DFT results

TaWS2Se2, free-standing 2D crystal | PBEsol | density of electronic states g(E) within roughly 0.2 eV on either side of the Fermi level: 0.488 states/eV per atom
SnWTe4 in #187 | LDA (VWN) (remark: doubtful: the k-mesh, or the interpolation on it, may be too coarse) | density of electronic states g(E) within roughly 0.2 eV on either side of the Fermi level: 0.388 states/eV per atom
NaZn2 in #227, at a pressure of 2.5 GPa | LDA+SOC (remark: doubtful) | density of electronic states g(E) within roughly 0.2 eV on either side of the Fermi level: 0.298 states/eV per atom
face-centered cubic Li, +3% (111) biaxial strain, out-of-plane dimension fixed | PW91 | density of electronic states g(E) within roughly 0.2 eV on either side of the Fermi level: 0.502 states/eV per atom | Fermi-surface average of vF: 8.032 10⁵ m/s | ΔE vs. the undeformed cell: 3.989 meV per atom | mean in-plane stress (negative in compression): 0.954 GPa
NiSb in F-43m | AM05 | density of electronic states g(E) within roughly 0.2 eV on either side of the Fermi level: 0.854 states/eV per atom | Fermi-surface average of vF: 6.622 10⁵ m/s
MnNiSeTe in #156, lattice parameters set to MnZnSeTe values | LDA (remark: doubtful) | density of electronic states g(E) within roughly 0.2 eV on either side of the Fermi level: 0.581 states/eV per atom | Fermi-surface average of vF: 3.097 10⁵ m/s | electron spin polarization in an energy window around EF: 36.84 % | largest atomic spin magnetic moment: 3.861 Bohr magnetons
HfZrTiN3 in Imm2, +1.6% uniaxial strain along [100], other dimensions held | r²SCAN | density of electronic states g(E) within roughly 0.2 eV on either side of the Fermi level: 0.391 states/eV per atom | ΔE vs. the undeformed cell: 4.190 meV per atom | uniaxial stress σ (positive in tension): 7.388 GPa
Ba3Al2Sn2 in #71, +2.4% (001) biaxial strain, out-of-plane dimension fixed | r²SCAN | density of electronic states g(E) within roughly 0.2 eV on either side of the Fermi level: 0.320 states/eV per atom | ΔE vs. the undeformed cell: 9.650 meV per atom | mean in-plane stress (negative in compression): 1.818 GPa